Calculations on Ca₄CdO₅ (space group No. 87) with r2SCAN shifted to the HSE06 gap yield an E_onset (direct absorption, α = 1/μm) of 4.58 eV, a calculated onset–gap separation (E_onset − E_gap) of 0.43 eV, an E_onset (direct absorption, α = 10/μm) of 5.24 eV, a coefficient of direct absorption for 589 nm light of 0.00 per μm and an ideal solar cell efficiency for a 0.5 μm thick absorber with direct absorption only of 0.0 %.

With r2SCAN+rVV10 shifted to the HSE06 gap, we obtain for CdICl (space group P21/m) an E_onset (direct absorption, α = 1/μm) of 3.76 eV, a calculated onset–gap separation (E_onset − E_gap) of 0.31 eV, an E_onset (direct absorption, α = 10/μm) of 4.46 eV, a coefficient of direct absorption for 589 nm light of 0.00 per μm and an ideal solar cell efficiency for a 0.5 μm thick absorber with direct absorption only of 0.7 %.

Calculations on Sn₂(BF₄)F₃ (space group No. 62) with r2SCAN+rVV10 shifted to the HSE06 gap yield an E_onset (direct absorption, α = 1/μm) of 5.44 eV, a calculated onset–gap separation (E_onset − E_gap) of 0.03 eV, an E_onset (direct absorption, α = 10/μm) of 5.69 eV, a coefficient of direct absorption for 589 nm light of 0.00 per μm and an ideal solar cell efficiency for a 0.5 μm thick absorber with direct absorption only of 0.0 %.

With r2SCAN shifted to the HSE06 gap, we obtain for AlCmO₃ (space group No. 167) an E_onset (direct absorption, α = 1/μm) of 6.13 eV, a calculated onset–gap separation (E_onset − E_gap) of 0.07 eV, an E_onset (direct absorption, α = 10/μm) of 6.18 eV, a coefficient of direct absorption for 589 nm light of 0.00 per μm and an ideal solar cell efficiency for a 0.5 μm thick absorber with direct absorption only of 0.0 %.